DFT results

We ran hybrid DFT (HSE06) on Be on Zr's site in monoclinic ZrO2 [P21/c] (charge -1, spin 1/2, about C1 symmetry, nucleus: Zr with 7 O at 2.03 to 2.38 Å, 2.12 Å from the atom with the most spin) (remark: this charge is never the stable one) and found that its ⁹¹Zr nuclear quadrupole coupling constant (NQCC) is -35.2 MHz, its quadrupole asymmetry parameter is 0.52, its Voronoi spin population of the atom is -0.017 electrons, its s-projected spin magnetization within the atom's PAW sphere is -0.004 electrons and its d contribution to the site's PAW-sphere spin magnetisation is -0.013 electrons.
When the Y-H pair (Y_Hf–H_i) in hafnium zirconate [No. 7] (polar orthorhombic phase, Hf and Zr in alternate (001) planes, charge +1, spin 1/2, about C1 symmetry, nucleus: Zr with 7 O at 2.09 to 2.27 Å, 2.11 Å from the atom with the most spin) is calculated with r²SCAN on HSE06 geometries, the ⁹¹Zr nuclear quadrupole coupling constant (NQCC) is -19.8 MHz and the Voronoi spin population of the atom is -0.011 electrons.